Computed values

Formula & Case & Method & Remark & Scatter (1σ) of the core-level O 1s binding-energy shift (over 32 sites) [eV] \\
\hline
low-density a-InGaZnO₄ (ρ = 5.53 g/cm³) & hydroxyl's O at interstitial H (charge +1) & HSE06 ΔSCF on r2SCAN geometries & a learned potential made the glass; some sites aren't minima in HSE06; some sites include a lasting rearrangement of the glass & 0.46 \\